DFT results

Formula, Symmetry, Case, Theory, Remark, Total magnetic moment per atom [Bohr magnetons per atom]
Ca2MnV2O8, C2/m, -, r2SCAN, -, 0.38
WCrFeAl, F-43m, -, PBEsol, -, 0.24
yttrium iron silicide (YFe4Si2), P42/mnm, "(100) surface plane, 3.5 Å thick film", MS-B86bl, -, 1.05
K2OsBr6, C2/m, -, PBEsol+SOC, -, 0.16
Fe-Co compound FeCo3, P-3m1, -, PBEsol, -, 1.06
Co-Pt compound Co7Pt6, R-3m, "(10-11) surface plane, 12.1 Å thick film", PBEsol, -, 1.18
double perovskite La2MnNiO6(010), P21/c, 5.4 Å thick film, r2SCAN, -, 0.50
cobalt nickel boride (Co2NiB), I-4, "(100) surface plane, 8.4 Å thick film", HISS, -, 1.04
silver thallium vanadium chloride (AgTl2VCl6), -, "(10-10) slab, with a thickness of about 12 Å, orientation given in the ordered crystal's own axes", HISS, -, 0.20
Fe4SiGe3, R3, -, PBEsol, -, 0.49
potassium manganese fluoride (KMnF3), -, "(100) slab, thickness ≈ 9 Å, H substituted for the outermost F", PBEsol, -, 1.00
CrPO5, P4/n, -, LDA, -, 0.14
Ir-Ni-Pd compound Ir4Ni4Pd, I4/mmm, -, optB86b-vdW+SOC, -, 0.19
Fe-Ir compound Fe7Ir, I4/mmm, "(100) surface plane, 10.1 Å thick film", r2SCAN, -, 2.57
Fe-Pd compound Fe2Pd5, C2/c, -, HSE06, "doubtful: the cells may be in different spin or electronic states, so their differences needn't come from the stated change", 1.20
NaRuPb2O6, P21/c, "(001) surface, 12.1 Å film", HSE06, -, 0.14
zinc-blende MnTe, -, -, revTPSS, -, 2.50
cobalt aluminum boride (Co8Al3B), P422, -, r2SCAN, -, 0.96
CaCoPdGe2, I-4m2, "(100) surface, 4.1 Å film", PBEsol, -, 0.00
Co-Ni-Cu-Al compound CoNiCuAl3, P4mm, "(110) surface plane, 8.1 Å thick film", r2SCAN, -, 0.09
Mn-Fe compound Mn5Fe, Cmmm, -, LDA, -, 0.00
Ti-Co compound Ti6Co7, R-3m, "(10-11) surface plane, 4.0 Å thick film", r2SCAN, doubtful, 0.44
cesium chromium telluride (CsCrTe2), R-3m, -, r2SCAN+rVV10, -, 0.75
Li2MnTeO6, C2, -, HSE06, -, 0.30